Within HSE06, Cs3YRu4Si2P2 [P4/nmm] is found to have a calculated energy gap of 0.00 eV.

Within HSE06+D3, In2SbP [I-42d, no. 122] is found to have a calculated energy gap of 0.99 eV.

La2PS [R-3m, no. 166] was studied in r2SCAN, where its calculated energy gap equals 0.00 eV.

Sr2Cu3NbO6 [P6_3/mcm, no. 193] was studied in HSE06, where its calculated energy gap equals 2.83 eV.